## the gas-phase protolysis IrF6 + N2H4 → Ir(NH2NH)F5 + HF
ωB97X-D3(BJ) results
remark: spin-contaminated
r(Ir–N) for the bond formed in the first product: 1.94 Å
Mayer bond order of the new Ir-N bond in the first product: 0.98
Hirshfeld stockholder charge on the first product's iridium atom: 0.65 e

## reactant complex of the gas-phase protolysis Ir(Me-amd)(CO)2 + N2H4 → Ir(NH2NH)(CO)2 + HMe-amd, singlet; HMe-amd: N,N'-dimethylacetamidine, Me-amd: N,N'-dimethylacetamidinate
ωB97X-D3(BJ) results
distance between the Ir and N atoms whose bond is broken in the reaction: 2.08 Å
iridium-nitrogen bond order from Mayer analysis for the bond that the reaction breaks: 1.06
distance between the H and N atoms whose bond is broken in the reaction: 1.02 Å
hydrogen-nitrogen bond order from Mayer analysis for the bond that the reaction breaks: 0.96
r(Ir–N) for the bond made in the reaction: 3.64 Å
Ir–N Mayer BO (bond made in the reaction): 0.00

## gaseous Ir(iPr-amd), name: (N,N'-diisopropylacetamidinato)iridium
ωB97X-D3(BJ) results
Ir–N distance (center to ligand): 1.985 Å
N–Ir–N angle: 65 degrees

## the gas-phase protolysis IrF6 + (CH3)3CNH2 → Ir((CH3)3CNH)F5 + HF
ωB97X-D3(BJ) results
remark: spin-contaminated
r(Ir–N) for the bond formed in the first product: 1.94 Å
Mayer bond order of the new Ir-N bond in the first product: 0.91
Hirshfeld stockholder charge on the first product's iridium atom: 0.68 e